Calculated properties

optB88-vdW//rev-vdW-DF2 gives the decomposition of surface-bound CH₃CH₂OH to surface-bound CH₃CH₂O and H on Mo(110) with 10.7 coadsorbed O atoms per nm² (1.12 nm² cell) (remark: the same calculation in rev-vdW-DF2 missed its lab check on clean surfaces' barriers; the layer has a lower arrangement that the search missed; any barrier to entering the layer is left out) a transition-state level on the energy profile, with the gas-phase reactant as zero of -0.50 eV.
RPBE//rev-vdW-DF2 predicts that the reaction Ru(PhEt)(chd)* → Ru(chd)* + PhEt* on Ru(0001) precovered with 3.8 NH per nm² (1.59 nm² cell, PhEt: ethylbenzene, chd: 1,3-cyclohexadiene) (remark: any barrier to entering the layer is left out) has a transition-state level on the energy profile, with the gas-phase reactant as zero of 2.42 eV.
optB88-vdW//rev-vdW-DF2 gives N₂H₄* → 2 NH₂* on Cp-precovered Rh(111) (1.3 Cp/nm²) (1.57 nm² cell) (remark: the same calculation in rev-vdW-DF2 missed its lab check on clean surfaces' barriers; any barrier to entering the layer is left out) a transition-state level on the energy profile, with the gas-phase reactant as zero of -0.99 eV.
RPBE//rev-vdW-DF2 predicts that the reaction CH3CH2I* → CH3CHI* + H* on Ir(111) precovered with 7.8 CO per nm² (1.03 nm² cell) (remark: the barrier may be too high, as the path starts above the reactants' lowest state; the layer rearranges into a higher form than its reference, and a lower one may exist) has a transition-state level on the energy profile, with the gas-phase reactant as zero of 2.76 eV and a change in apparent activation energy relative to the clean surface, both measured from the gas phase of 1.93 eV.